Simulation summary

formula	space group	theory	result
BaNiGe	Pnma	r2SCAN	relative spread of the superconducting gap over the Fermi surface (r2SCAN, with any SOC correction) 99 %; r2SCAN London penetration depth λL in the clean limit, including any SOC correction 131 nm; ξ0 (clean limit, r2SCAN + any SOC correction) 184 nm; r2SCAN λ⟨ω²⟩ with spin-orbit correction where applied 105 meV²; logarithmic moment ω_log of the Eliashberg spectral function at the r2SCAN level, after any spin-orbit correction 11.1 meV
Sc2RhIn	P4/mmm	r2SCAN	relative spread of the superconducting gap over the Fermi surface (r2SCAN, with any SOC correction) 166 %; r2SCAN London penetration depth λL in the clean limit, including any SOC correction 61 nm; ξ0 (clean limit, r2SCAN + any SOC correction) 193 nm; λ⟨ω²⟩ 124 meV²; logarithmic moment ω_log of the Eliashberg spectral function at the r2SCAN level, after any spin-orbit correction 9.8 meV
N4YZr3	Pm-3m	r2SCAN	relative spread of the superconducting gap over the Fermi surface (r2SCAN, with any SOC correction) 52 %; r2SCAN London penetration depth λL in the clean limit, including any SOC correction 35 nm; ξ0 (clean limit, r2SCAN + any SOC correction) 89 nm; r2SCAN λ⟨ω²⟩ with spin-orbit correction where applied 1026 meV²; logarithmic moment ω_log of the Eliashberg spectral function at the r2SCAN level, after any spin-orbit correction 30.3 meV
N3Sc2Ti	I4/mmm	r2SCAN	relative spread of the superconducting gap over the Fermi surface (r2SCAN, with any SOC correction) 319 %; r2SCAN London penetration depth λL in the clean limit, including any SOC correction 47 nm; ξ0 (clean limit) 506 nm; r2SCAN λ⟨ω²⟩ with spin-orbit correction where applied 841 meV²; logarithmic moment ω_log of the Eliashberg spectral function at the r2SCAN level, after any spin-orbit correction 34.7 meV
CGaMoNb	P-3m1	r2SCAN	relative spread of the superconducting gap over the Fermi surface (r2SCAN, with any SOC correction) 113 %; r2SCAN London penetration depth λL in the clean limit, including any SOC correction 59 nm; ξ0 (clean limit, r2SCAN + any SOC correction) 51 nm; r2SCAN λ⟨ω²⟩ with spin-orbit correction where applied 864 meV²; logarithmic moment ω_log of the Eliashberg spectral function at the r2SCAN level, after any spin-orbit correction 23.4 meV
digallium selenide	P-3m1	r2SCAN	relative spread of the superconducting gap over the Fermi surface (r2SCAN, with any SOC correction) 24 %; r2SCAN London penetration depth λL in the clean limit, including any SOC correction 45 nm; ξ0 (clean limit, r2SCAN + any SOC correction) 198 nm; r2SCAN λ⟨ω²⟩ with spin-orbit correction where applied 110 meV²; logarithmic moment ω_log of the Eliashberg spectral function at the r2SCAN level, after any spin-orbit correction 10.6 meV; clean-limit depairing current density 24.8 MA/cm²
Zr3NbC4	R-3m	r2SCAN	relative spread of the superconducting gap over the Fermi surface (r2SCAN, with any SOC correction) 30 %; r2SCAN London penetration depth λL in the clean limit, including any SOC correction 59 nm; ξ0 (clean limit, r2SCAN + any SOC correction) 98 nm; r2SCAN λ⟨ω²⟩ with spin-orbit correction where applied 1135 meV²; logarithmically averaged phonon energy ħω_log 30.6 meV
C2InNb4	Cmcm	r2SCAN	relative spread of the superconducting gap over the Fermi surface (r2SCAN, with any SOC correction) 50 %; r2SCAN London penetration depth λL in the clean limit, including any SOC correction 76 nm; ξ0 (clean limit, r2SCAN + any SOC correction) 132 nm; r2SCAN λ⟨ω²⟩ with spin-orbit correction where applied 524 meV²; logarithmic moment ω_log of the Eliashberg spectral function at the r2SCAN level, after any spin-orbit correction 20.8 meV